compound; symmetry; case; theory; remark; result; experimental value
Cs4TiGeCl12; #166; -; DFT (PBEsol); doubtful; reciprocal of the direction-averaged inverse hole effective mass 1.953 m0; -
Cd2SeTe; #156; -; PBE+SOC; doubtful: the gap is so narrow that the bands may be crossed or inverted; theoretical E_g (direct) 0.022 eV; -
BaSnZrNbO6; #216; -; DFT (PBE); doubtful: it includes the strain energy of another functional's geometry; enthalpy of formation -2.55 eV/atom; -
ZrVF6; #225; -; r2SCAN meta-GGA; -; magnetic moment per atom 0.38 μB/atom; -
LaAgSb2; P4/nmm; -2.4% biaxial strain in the (100) plane; PET-OMAD-S (machine-learned potential); -; cell volume per atom 24.8 Å3/atom; -
Ag2Si2O5; #3; -; DFT (PBE); -; cell volume per atom 15.1 Å3/atom; -
Cd5Zn5S2Te8; #8; -; MACE-MPA-0 (machine-learned potential); -; cell volume per atom 31.1 Å3/atom; -
MoNi; #123; -; DFT (PBE); -; frequency of the lowest Γ-point optical mode (negative values denote imaginary frequencies) 73.89 cm^-1; -
In4PAs2Sb; P3m1; -; r2SCAN meta-GGA; -; bulk elastic modulus 55 GPa; -
ZrTi2VSi4; #25; on the lattice of TaTi2VSi4; DFT (PBEsol); -; "mean nearest-neighbor separation 2.548 Å; Zr-site bond length averaged over the 12 nearest neighbours 2.774 Å"; -
Tl4C2Ge; #160; -; rev-vdW-DF2; -; density of states N(E) averaged over approximately E_F ± 0.2 eV 0.390 states/eV per atom; -
WSe2; -; sheet, +3% uniaxial strain in its plane, at right angles to a shortest lattice vector; DFT (PBEsol); -; transverse in-plane strain ε_trans -0.617 %; -
Mo4SeTe7; #6; -; optB88-vdW; doubtful: it includes the strain energy of another functional's geometry; enthalpy of formation -0.25 eV/atom; -
LaPd2P2; #139; on the lattice of LaNi2P2; DFT (PBE); -; density of states N(E) averaged over approximately E_F ± 0.2 eV 0.281 states/eV per atom; -
hafnium silicate; #65; on the lattice of TiSiO4; DFT (PBE); -; "direction-averaged optical dielectric constant 4.246; directionally averaged long-wavelength refractive index 2.061"; unstrained HfSiO4 (phase not stated): electronic permittivity = 3.8
GaAlB2N4; P1; P1 order with 54% unlike pairs; PW91; -; enthalpy of formation -1.02 eV/atom; -
ZnRh; #221; -; DFT (PBEsol); -; "elastic constant C44 120.7 GPa; Hill-averaged Poisson ratio 0.316; longitudinal wave speed c_L in a polycrystal 5.436 km s⁻¹; isotropic aggregate V_S 2.817 km s⁻¹; elastic Debye temperature θ_D 397.6 K"; -
SiSe2; I-42d; -; revPBE; -; reciprocal of the direction-averaged inverse hole effective mass 1.166 m0; -
CdZn2S3; #156; +1.6% biaxial strain in the (0001) plane; DFT (PBE); -; m_e* 0.16 m0; -
Li2NbBiO6; #146; -0.5% biaxial strain in the (0001) plane; PET-MAD-S 1.6+D3(BJ) (machine-learned potential); -; "strain energy per atom 0.515 meV per atom; average of the two in-plane principal stresses (tension taken as positive) -1.399 GPa"; -
CdB2ZrO6; #148; -1% biaxial strain in the (0001) plane; DFT (PBEsol); -; theoretical E_g (direct) 4.261 eV; -
Co2Cd2N; #65; -; DFT (PBE); not the ground state; magnetic moment per atom 0.00 μB/atom; -
ZrSnS2Se2; #5; -; PBE0@PBE; -; theoretical E_g (direct) 2.775 eV; -
HfMoN2; #187; -1% uniaxial strain along [1-100]; DFT (PBE); -; cell volume per atom 11.0 Å3/atom; -
Mo3ReS8; #44; -1.5% biaxial strain in the (010) plane; GFN1-xTB (tight binding); doubtful: it relaxed to a cell whose proportions differ from the given one's by over 8%; "density of states N(E) averaged over approximately E_F ± 0.4 eV 0.228 states/eV per atom; strain energy per atom 4.669 meV per atom; average of the two in-plane principal stresses (tension taken as positive) -2.775 GPa"; -
lanthanum yttrium oxide; #156; -; DFT (PBEsol); -; "calculated density 6.263 g/cm^3; mean nearest-neighbor separation 2.308 Å; cell parameter a 3.779 Å; lattice parameter c 5.912 Å; Y-site bond length averaged over the 4 nearest neighbours 2.221 Å"; -
PtSSe; -; isolated sheet; HSE06@PBE; doubtful; ionization potential 6.86 eV; -
Fe3CoPd4Ni4; #25; +1.6% biaxial strain in the (001) plane; MACE-MPA-0 (machine-learned potential); -; cell volume per atom 13.1 Å3/atom; -
Cr3GaP; #221; -; HSE06 hybrid DFT; -; maximum site-projected spin moment 3.223 Bohr magnetons; -
In6GaAlN8; #156; -4.5% uniaxial strain along [0001]; DFT (PBEsol); -; cell volume per atom 13.9 Å3/atom; -
CoNi; #123; -0.75% biaxial strain in the (001) plane; DFT-LDA; -; magnetic moment per atom 1.09 μB/atom; unstrained CoNi (Fm-3m): saturation moment per atom = 1.2 μB (extrapolated to 0 K and infinite field, magnetic induction)
Sn2ZnSeTe2; #156; -; DFT (PBE); -; frequency of the lowest Γ-point optical mode (negative values denote imaginary frequencies) 15.66 cm^-1; -